Simulation summary

- c-In2O3, iridium substitutional on indium (Ir_In), In site surrounded by 6 O atoms averaging 2.18 Å away, m_tot(q = +2) = 2 μB, m_tot(q = +1) = 1 μB: HSE06 (remark: the host also self-traps holes; such energies were too low in their lab check) vertical transition energy for radiative hole capture, initial charge state +1 0.44 eV, optical ionization energy (vertical) for hole detrapping from charge +2 1.97 eV
- monoclinic ZrO2 in P21/c, barium substitutional on zirconium (Ba_Zr), M_tot = 2 μ_B at q = +2, M_tot = 1 μ_B at q = +1: DD-r2SCAN (remark: the same atoms are lower as another defect; such values missed their lab check) Eem for electron capture at q = +2 (vertical, if radiative) 3.56 eV
- monoclinic Ga2O3, rhodium substitutional on gallium (Rh_Ga), Ga site surrounded by 6 O atoms averaging 2.00 Å away, m_tot(q = +2) = 2 μB, m_tot(q = +1) = 1 μB: DD-r2SCAN (remark: the host also self-traps holes; such values missed their lab check) vertical transition energy for radiative hole capture, initial charge state +1 0.08 eV, optical ionization energy (vertical) for hole detrapping from charge +2 1.61 eV
- wurtzite GaN in P63mc, arsenic substitutional on nitrogen paired with an arsenic substitutional on nitrogen (As_N–As_N), M_tot = 0 μ_B at q = +2, M_tot = 1 μ_B at q = +1: r2SCAN (remark: such energies were too low in their lab check) Eem for electron capture at q = +2 (vertical, if radiative) 0.94 eV, optical ionization energy (vertical) for hole detrapping from charge +2 1.43 eV